SrTi(BO3)2 [R-3], p-type transport
functional: r2SCAN + SOC
thermoelectric power at room temperature and a carrier density of 1e+18 cm⁻³: 717 μV K⁻¹
thermoelectric power at room temperature and a carrier density of 1e+19 cm⁻³: 519 μV K⁻¹
thermoelectric power at room temperature and a carrier density of 1e+20 cm⁻³: 324 μV K⁻¹
thermoelectric power at room temperature and a carrier density of 1e+21 cm⁻³: 154 μV K⁻¹

InGa2AlO6 [C2/c], p-type transport
functional: r2SCAN + SOC
thermoelectric power at room temperature and a carrier density of 1e+18 cm⁻³: 702 μV K⁻¹
thermoelectric power at room temperature and a carrier density of 1e+19 cm⁻³: 504 μV K⁻¹
thermoelectric power at room temperature and a carrier density of 1e+20 cm⁻³: 306 μV K⁻¹
thermoelectric power at room temperature and a carrier density of 1e+21 cm⁻³: 118 μV K⁻¹